Simulation summary

amorphous-phase Ga2O3, O atom (bonded to 3 Ga; 3.17 Å from the defect) at an O vacancy (charge +2; the missing O was bonded to 4 Ga; nearest metals Ga at 2.0 Å, Ga at 2.1 Å, Ga at 2.5 Å, Ga at 2.7 Å and Ga at 3.1 Å)
functional: LAK on r2SCAN geometries
remark: such values missed their lab check; a learned potential made the glass
oxygen-17 quadrupolar coupling C_Q: 4.91 MHz

bare bixbyite In2O3(111), recoil ejection of O from the surface, single recoil event of 7.58 eV, O knocked outward at 0° to the surface normal, starting 1.36 Å below the highest atom, 4 O-In bonds to the substrate, 1.78 nm² supercell at 0 K
functional: r2SCAN molecular dynamics
instantaneous restoring force experienced by O at time 5.68 fs: 1.28 eV/Å
instantaneous restoring force experienced by O at time 11.63 fs: 2.87 eV/Å
instantaneous restoring force experienced by O at time 17.13 fs: 3.83 eV/Å
instantaneous restoring force experienced by O at time 25.12 fs: 3.16 eV/Å
instantaneous restoring force experienced by O at time 35.67 fs: 1.34 eV/Å
instantaneous restoring force experienced by O at time 48.65 fs: 0.85 eV/Å

amorphous oxide with a metal composition of In:Ga:Zn = 2:1:2, Zn atom (bonded to 4 O; 2.75 Å from the defect) at an O vacancy (charge +2; the missing O was bonded to 3 In and 1 Zn; nearest metals Zn at 2.0 Å, In at 2.2 Å, In at 2.6 Å, Zn at 2.8 Å and In at 3.2 Å)
functional: r²SCAN
remark: not checked against measurements; a learned potential made the glass; without the cell's charged background, about 0.2 eV higher per unit of positive charge; with the core hole its sign may differ
Zn 1s BE shift (initial state only) vs. mean Zn BE of the defect-free film: 0.19 eV
initial-state Zn 1s core-level binding energy shift relative to the same atom in the defect-free structure: 0.15 eV

OH-covered monoclinic HfO2(-111) (2.3 terminal OH nm⁻², 2.3 bridging OH nm⁻²), band of the antisymmetric Hf-O stretch of O bonded to three Hf (mixed with the skeletal bend at Hf bonded to seven O; antisymmetric Hf-O stretch of O bonded to two Hf; one mode per cell) at the reacting site before the step (O)2HfCl2* + H2O → (O)2HfCl(OH)* + HCl (earlier: HfCl4 binds at O-H and loses Cl as HCl, then the grafted group loses Cl as HCl to another O-H), cell area 1.3 nm²
functional: rev-vdW-DF2
remark: such values missed their lab check in r2SCAN+rVV10; less sure, as it couples to atoms that were held
wave number (harmonic): 605 cm-1

amorphous oxide with a metal composition of In:Ga:Zn = 2:1:3, O atom (bonded to 2 In and 2 Zn; 3.07 Å from the defect) at an O vacancy holding two H (charge +2; as one H on metal and a hydroxyl; the missing O was bonded to 1 Ga and 3 Zn; nearest metals Zn at 1.9 Å, Zn at 2.0 Å, Zn at 2.3 Å, Ga at 3.1 Å and Zn at 3.4 Å)
functional: r²SCAN
remark: such values missed their lab check; a learned potential made the glass
oxygen-17 quadrupolar coupling C_Q: 2.89 MHz
EFG asymmetry parameter η: 0.54

rearranged OH-bearing amorphous SiO2 surface at an adsorbed HCl coverage of 0.7 nm⁻², 1.45 nm² surface cell
functional: r2SCAN+rVV10
remark: a rebuilt layer, which a real surface needn't reach; from a provisional projection; one patch of a glass that a learned potential made
average H–O ICOHP of added H bonded to 1 O: -9.27 eV
average covalent bond order ICOBI between H and O for newly added H bonded to 1 O: 0.75

a-InGaZnO (In:Ga:Zn = 3:2:1) with one O atom replaced by F, averaged over sites
functional: HISS
remark: a learned potential made the glass; not checked against measurements; a lower hop is often missed; one hop doesn't show how mobile it is
minimum migration barrier for a single F hop in the +1 charge state: 1.55 eV

beta-Si3N4 (P63/m), Ti on Si's site next to a vacancy of N, in its lowest form at each charge
functional: DD-r2SCAN
remark: not checked against measurements
charge-state transition level (0/−) referenced to the VBM: 3.47 eV
pressure coefficient of ε(0/-1) − EV: 11 meV/GPa
pressure derivative of the (0/-1) level depth below the conduction-band minimum: 3 meV/GPa

HCOOH on Ge(100)-(2×1) bearing an OH–H pair on every dimer in the same-side (non-alternating) arrangement along the row, not dissociated, surface concentration 0.78E14 cm-2
functional: rev-vdW-DF2//r2SCAN+rVV10
remark: not checked against measurements
adsorption energy E_ads (negative = exothermic): -0.82 eV

amorphous In-Ga-Zn oxide (In:Ga:Zn = 2:3:1), O atom (bonded to 1 In, 1 Ga and 1 Zn; 2.84 Å from the defect) at an O vacancy with one H 3.4 Å away (charge -1; as H on metal; the missing O was bonded to 2 In, 1 Ga and 1 Zn; the metals nearest to the vacant site are In at 1.5 Å, In at 1.8 Å, In at 2.6 Å, In at 2.8 Å and Ga at 3.4 Å)
functional: r²SCAN
remark: such values missed their lab check; a learned potential made the glass; metals trap two of the electrons, and in HSE06 such forms are almost never as stable as charge +1
oxygen-17 quadrupolar coupling C_Q: 5.18 MHz
EFG asymmetry parameter η: 0.47

amorphous Ga-Zn oxide (Ga:Zn = 1:1), O atom (bonded to 2 Ga and 1 Zn at 1.85 to 1.89 Å), defect-free, quenched sample 3
functional: r2SCAN with semicore states
remark: such values missed their lab check; a learned potential made the glass
oxygen-17 quadrupolar coupling C_Q: 5.81 MHz

GaAs (F-43m, #216), periodically ordered alloy containing 1 Bi_As per 8 As lattice sites, electrically neutral F-43m cell of Ga8As7Bi, shear loading along [11-2] on (111), fully relaxed apart from the imposed shear
functional: RPBE
true (Cauchy) shear stress when sheared by 21%: 3.98 GPa
true (Cauchy) shear stress when sheared by 24.5%: 4.22 GPa
true (Cauchy) shear stress when sheared by 28%: 4.26 GPa
true (Cauchy) shear stress when sheared by 31.5%: 4.14 GPa

CHCHC* → CHC* + CH* over CsCl-type RuSi(110) terminated by Ru and Si, Si precoverage 14.4 nm⁻², surface cell area 0.97 nm²
functional: harmonic transition-state theory on optB88-vdW//rev-vdW-DF2
remark: the same calculation in rev-vdW-DF2 missed its lab check on clean surfaces' barriers; the surface itself rearranges; an adsorbed state may be short-lived; the barrier may be far too high, as the path may not begin at the reactant's lowest pose; the products may have a lower form, or attract
log10 of the reverse rate constant in s⁻¹ at 300 °C, per site at unit coverages: -5.3

Ir(cod)Cp adsorbed on Ir(100), cod: 1,5-cyclooctadiene
functional: RPBE//rev-vdW-DF2
remark: the same calculation in rev-vdW-DF2 missed its lab check
formation energy (against Ir(cod)Cp(g)): -0.07 eV
formation energy w.r.t. Ir(s) + CH4(g) + H2(g): 16.12 eV

surface reaction H2O(ad) → OH(ad) + H(ad) on ethylbenzene-modified Ru(10-15) (1.8 molecules nm⁻²), 1.69 nm² cell, PhEt: ethylbenzene
functional: rev-vdW-DF2
remark: this method missed its lab check on clean surfaces' barriers; the clean surface's cell may differ in width
ΔEa,app (covered − clean), with gas-phase reference states: 0.40 eV

N on Si's site with added H near the interface of nitrided SiO2 on Si(001), 7.6 Å deep in Si, measured from interface 1
functional: HSE
remark: one site in one model; one charge is only metastable; the passivant doesn't stay bonded at the defect; this method missed its lab check
Et − Ev (+1/0), Si: -0.34 eV

rhombohedral Bi2Se3, rhodium substituting for bismuth, Δμi = 0 for all elements, relative to the elemental phases
functional: rev-vdW-DF2 with HSE06 band edges
remark: not checked against measurements
formation energy for EF in the middle of the band gap: 0.77 eV
most stable charge state with the Fermi level at midgap: 0.00 e

InP, oxygen substituting for phosphorus next to silicon substituting for indium, net charge +2 e
functional: r²SCAN
average Bader charge of 2 P atoms 2.7 Å from the defect center: -1.04 e
net atomic charge from Bader analysis for one P atom 2.8 Å from the center of the defect: -1.00 e
net atomic charge from Bader analysis for one In atom 2.9 Å from the center of the defect: 1.01 e
average Bader charge of 2 In atoms 3.9 Å from the defect center: 0.81 e
average Bader charge of 2 In atoms 4.0 Å from the defect center: 0.82 e
average Bader charge of 2 P atoms 4.2 Å from the defect center: -0.81 e

ruthenium at the coincidence-lattice interface of molybdenum (110) with the (0001) face of β-phase Si3N4, area per solute 1.05 nm², supercell with 15:2 surface cells, rotation angle 19.5°, in-plane strains in Si3N4 of 3.6% and 1.5%
functional: r²SCAN
remark: this method missed its lab check; an idealized interface, with no sites tried inside the Si3N4; the fracture surfaces are metastable; the parted face has a broken bond, near which the guest sits; includes a transfer of charge that parted faces wouldn't have
change in Griffith work of interfacial separation per solute atom (Rice-Wang, negative if embrittling), solute on the Si3N4 fracture surface: 0.94 eV
shift in the work of separation per unit interface area due to segregation, for cleavage leaving the solute on Si3N4: 0.14 J/m^2

Si(111), with one H on each top Si atom, one impact of a neutral 25 eV Ar atom, incident along the normal, on a line that passes 1.72 Å from H 1.5 Å above the top and 1.72 Å from Si at the top, slab at 0 K, depths below the host's highest atom, negative above it
functional: r2SCAN molecular dynamics
remark: one trajectory, not a mean
projectile dNN (t = 1.2 fs): 2.97 angstrom
projectile dNN (t = 7.1 fs): 2.49 angstrom
projectile dNN (t = 13 fs): 2.15 angstrom
projectile dNN (t = 19 fs): 2.17 angstrom
projectile dNN (t = 25.1 fs): 2.26 angstrom
projectile dNN (t = 31.4 fs): 2.06 angstrom

short-circuited Rh/o-Hf0.5Zr0.5O2/Rh heterostructure (polar Pca2_1 phase, all layers (111)-oriented), 6 cation planes thick, ordered alloy, fcc Rh strained to fit the film, abrupt single-domain model, polarization counted from cubic fluorite, with 1 O removed for each outermost cation at its top interface, polarized toward the top interface
functional: r2SCAN+rVV10
remark: the same calculation in HSE06 missed its lab check
electron Schottky barrier height with polarization pointing away from the interface: 1.90 eV
Schottky barrier for electrons ΦBn (P toward the contact): 1.35 eV
Schottky barrier for holes ΦBp (P away from the contact): 2.67 eV
EF − EV at the interface that the polarisation points towards: 3.22 eV

a single Ag adatom on Pt(111) under 1.5% of biaxial tension
functional: r2SCAN+rVV10
remark: this method missed its lab check on metal adatoms; the slab's magnetism may be an artefact
adatom binding energy relative to the free atom (negative = bound): -3.085 eV

outward migration of boron at the Al/Rh-terminated (110) surface of RhAl, 1.3 × 10¹⁴ B atoms/cm², migration from the most favorable site 2.15–4.3 Å deep to the most favorable one no deeper than 2.15 Å
functional: rev-vdW-DF2 + harmonic transition-state theory
remark: not checked against measurements
log₁₀(k/s⁻¹) at 200 °C: 7.4
log₁₀(k/s⁻¹) at 300 °C: 8.4
log₁₀(k/s⁻¹) at 400 °C: 9.1

MgO, palladium substituting for magnesium, charge +1, spin 1/2, about D4h symmetry, nucleus: Pd with 6 O at 2.05 to 2.21 Å, part of the defect and with the most spin
functional: DD-PBE0 on HSE06 geometries
remark: transition-metal guests' couplings missed their lab check; the orbital term is left out, and may be large
axial term (A∥ − a)/2 of the hyperfine interaction with the palladium-105 nucleus: -38.0 MHz

antipolar Pbca-HfO2 with 12.5% of the host cations replaced by aluminum and 3.12% of the oxygen sites left vacant to compensate, on a (001) polar-phase template at 0% epitaxial strain, in its own energetically favored orientation, one Hf28Al4O62 quasirandom configuration
functional: r2SCAN+rVV10
Bader charge of Al (average): 2.59 e
Bader charge of Hf (average): 2.72 e
Bader charge of O (average): -1.40 e

amorphous Ga-Zn oxide (Ga:Zn = 5:1), Ga atom (bonded to 5 O at 1.88 to 2.06 Å), defect-free, quenched sample 6
functional: LAK on r2SCAN geometries
remark: such values missed their lab check; a learned potential made the glass
⁷¹Ga C_Q: -5.3 MHz

ZrN (Fm-3m, #225), suspended (100)-oriented film, 2.29 nm in thickness,, conduction along [011] at 300 K, 10 atomic planes thick
functional: RPBE on rescaled r2SCAN geometries
remark: not checked against measurements
width-normalized ballistic conductance: 30.8 G₀/nm
G_ballistic/A: 1.03 ×10¹⁵ S/m²
area-normalized ballistic conductance relative to bulk: 0.929
conductivity ratio σ/σ_bulk assuming equal, constant relaxation times: 0.839

surface reaction Al(N(CH3)2)2(ads) + RuF5(ads) → Al(N(CH3)2)2F(ads) + RuF4(ads) on Al/Ru-terminated RuAl(110)
functional: optB88-vdW//rev-vdW-DF2
remark: the same calculation in rev-vdW-DF2 missed its lab check; a lower path, on which other bonds change too, may exist
activation energy relative to the separately adsorbed reactants: 0.28 eV

a free-standing (101) film of 6 cation layers cut from anatase (I41/amd) TiO2, 2×1 cell, bare, doped with 1 Al for Ti and 1 interstitial H per 39 Å² cell, dopants in the outermost cation layer
functional: PBEsol on r2SCAN+rVV10 geometries
remark: not checked against measurements
solution energy (taking up corundum and H2O and giving off rutile TiO2): -0.166 eV per Al
doping-induced change in the vacuum level difference (dopant-side surface minus opposite surface): -0.56 eV

the fcc Al(111) / B20 CoSi(001) junction, listed from the bottom up, matched at 15:5 surface cells, strained by up to 3%, each crystal's close-packed rows turned from the last one's by 3°
functional: GGA-PBEsol
remark: the same calculation in r2SCAN missed its lab check; an idealized interface
work of adhesion between the lower Al and the upper CoSi: 2.53 J/m^2

amorphous In-Ga-Zn oxide (In:Ga:Zn = 1:1:2), Zn atom (bonded to 4 O; 3.31 Å from the defect) at interstitial H (charge +1; as a hydroxyl; nearest metals Ga at 2.5 Å, Zn at 2.6 Å, Ga at 2.7 Å, In at 2.7 Å and In at 2.8 Å)
functional: LAK on r2SCAN geometries
remark: such values missed their lab check; a learned potential made the glass; includes a lasting rearrangement of the glass; the sign means little, as η is near 1
electric quadrupole interaction constant C_Q(⁶⁷Zn): 21.4 MHz

amorphous oxide with a metal composition of In:Ga:Zn = 1:2:1, O atom (neighbours Ga at 1.81 Å (which has 4 O), Ga at 1.86 Å (4 O)), melt-quench model no. 8, without defects
functional: r²SCAN
remark: not checked against measurements; a learned potential made the glass
O 1s BE shift (initial state only) vs. mean O BE of the defect-free film: 0.22 eV